{"formula": "FeW3(PO4)6", "sg": "P1", "xc": "hybrid DFT (HSE06)", "optical dielectric constant": 3.40, "optical index n": 1.84, "birefringence": 0.031, "reflectance in the transparent region below the gap": 0.088, "αel [Å³ per formula unit]": 49.5}